First-principles data

At the DFT (PBEsol) level, Ta diffusion in bulk hcp Ru (remark: the same calculation in r2SCAN missed its lab check) shows an activation energy for migration of the Ta–vacancy pair on Ru sites of 2.44 eV.